DFT results

t-ZrO2 (101) slab in vacuum (P42/nmc, 6 cation layers), indexed on a 3.6 × 3.6 × 5.2 Å cell, with 2 H2O taken up on each face, doped with 2 Y for Zr and 1 O vacancy per 45 Å² cell, dopants in the second cation layer | r²SCAN+rVV10 (remark: not checked against measurements; includes a lasting rearrangement of the host) | solution energy (taking up bixbyite Y2O3 and giving off monoclinic ZrO2): -0.275 eV per Y
slab model of the orthorhombic Pca21 HfO2 (111) surface (free-standing, 6 cation layers), polar direction [001], 1×2 periodicity, 2 each of OH⁻/H⁺ adsorbed on the positive/negative surface, 2 Hf-site Y and 1 V_O, all per 90 Å² cell, dopants in the film's center | PBEsol on r²SCAN+rVV10 geometries (remark: not checked against measurements) | solution energy (taking up bixbyite Y2O3 and giving off monoclinic HfO2): 0.540 eV per Y
slab model of the orthorhombic Pca21 Hf0.5Zr0.5O2 (111) surface (free-standing, 6 cation layers), polar axis c, Hf and Zr in alternating planes, 1×2 cell, with 2 OH⁻ on the positive face and 2 H⁺ on the negative face, doped with 2 Y for Hf and 1 O vacancy per 91 Å² cell, dopants in the outermost cation layer at the positive face | r²SCAN+rVV10 (remark: not checked against measurements; includes a lasting rearrangement of the host) | solution energy (taking up bixbyite Y2O3 and giving off monoclinic HfO2): -1.070 eV per Y